Compound	Symmetry	System	Theory	Remark	Computed widest band gap in the vicinity of the Fermi level [eV]	Computed energy gap between occupied and unoccupied states [eV]	experiment
Cd2InSbO6	R3	Zn substituting for Cd (3-fold site), 1 in 6	evGW@r2SCAN	-	2.713	2.713	-
Cs2PdCl4	P4/mmm	Rb substituting for Cs, 12.5% Rb	GW (G0W0 from r2SCAN)	-	4.699	4.699	-
tetragonal Cs<sub>2</sub>PtH<sub>4</sub>	P4<sub>2</sub>/mnm, No. 136	-	DD-r2SCANH	-	5.803	5.803	-
monoclinic ordered Sn<sub>0.25</sub>Ge<sub>0.25</sub>Si<sub>0.5</sub>O<sub>2</sub>	P2/m, No. 10	neutral O vacancy (VO) (next to 2 Si), 48-atom host supercell	DD-r2SCANH	-	5.521	5.521	-
monoclinic Sn<sub>2</sub>Ge<sub>4</sub>SeTe<sub>5</sub>	Pm, No. 6	-	r2SCANh	doubtful	0.474	0.474	-
tetragonal yttrium oxytelluride	I4/mmm, No. 139	neutral Te vacancy (VTe), 25-atom host supercell	HSE	-	2.203	0.141	-
tetragonal cadmium diarsenide	I4<sub>1</sub>22, No. 98	Pt-for-Cd substitution (PtCd), 1 of 8 replaced	LAK	-	0.457	0.457	undoped CdAs2 (I4122): band gap = 1.0 eV (298 K)
triclinic Pb<sub>7</sub>S<sub>3</sub>Se<sub>2</sub>Te<sub>2</sub>	P1, No. 1	As-for-Se substitution (AsSe) (site 2 of 2), 1 of 4 replaced	HSE	-	0.547	0.000	-